First-principles data

[HSE03] S1 Sc2 Se1 [P6₃/mmc], v(Se) (q = 0), 32-atom cell (remark: doubtful: the average over energy may be far from the value at the Fermi level itself, and can even change the other way): density of states within about 0.4 eV of the Fermi level = 0.367 states/eV per atom
[r2SCAN+SOC] NiAs-type PtSn [P63/mmc], Si substituting for Pt, 1 in 16: density of states within about 0.4 eV of the Fermi level = 0.392 states/eV per atom
[HISS] La1 Ni1 O3 [R3̄c]: density of states within about 0.4 eV of the Fermi level = 0.084 states/eV per atom, spin polarisation near the Fermi level = 100 %, largest spin moment on one atom = 1.270 μB
[PBEsol] Cu2 Ni1 Sn1 [P4/nmm]: density of states within about 0.4 eV of the Fermi level = 0.446 states/eV per atom
[PBEsol] LaTi2FeO6 [R3]: density of states within about 0.4 eV of the Fermi level = 0.536 states/eV per atom, spin polarisation near the Fermi level = -74.40 %, largest spin moment on one atom = 3.409 μB
[LDA] Al3 La1 Ni2 [P6/mmm], Sr(La), 1 in 9: density of states within about 0.4 eV of the Fermi level = 0.645 states/eV per atom
[HSE06] Nb1 O6 Pb2 Zr1 [R3m], Bi(Pb) (site 1 of 2), 1 in 8 (remark: doubtful: a missing or small moment may come from starting with too little spin, or none): density of states within about 0.4 eV of the Fermi level = 0.128 states/eV per atom
[PBEsol] Ge3 Ir7 Ni1 Sn1 [Cm]: density of states within about 0.4 eV of the Fermi level = 0.626 states/eV per atom, energy of mixing from Ir7NiGe4 and Ir7NiSn4 in the C2/m structure = 16.70 meV/atom
[PBEsol] Fe3Co2Ni2 [R3m], Pd substituting for Ni (site 2 of 2), 12.5% Pd: density of states within about 0.4 eV of the Fermi level = 1.296 states/eV per atom, spin polarisation near the Fermi level = -36.67 %, net spin moment of the cell = 47.1 μB, largest spin moment on one atom = 2.549 μB
[rSCAN] Au5 Pd2 Zn1 [Pbam]: density of states within about 0.4 eV of the Fermi level = 0.262 states/eV per atom
[HISS] Fe1 Rh1 S4 [P2₁/c]: density of states within about 0.4 eV of the Fermi level = 0.486 states/eV per atom
[HSEsol] Ti2RhPtCu2Al2 [P-4m2]: density of states within about 0.4 eV of the Fermi level = 0.427 states/eV per atom